Q: What does DD-r²SCAN give for a Mg–H defect pair (Mg$_{Al}$–H$_{i}$) in α-Al$_2$O$_3$ (ground-state configuration in each charge state) (remark: the pair may not be bound; not checked against measurements)?
A: The (0/2−) transition level above the valence band is 7.19 eV, the pressure derivative of the (0/-2) level position above the valence-band maximum is 13 meV/GPa and the pressure coefficient of the (0/-2) transition level relative to the conduction band, as depth below the CBM is 37 meV/GPa.

Task: estimate the hybrid DFT (HSE06) result for an Y interstitial in c-Si (ground-state configuration in each charge state) (remark: the spin is unsure).
Answer: (2+/1+) double donor level above the valence band 0.61 eV, pressure derivative of the (+2/+1) level position above the valence-band maximum -16 meV/GPa and pressure coefficient of the (+2/+1) transition level relative to the conduction band, as depth below the CBM -2 meV/GPa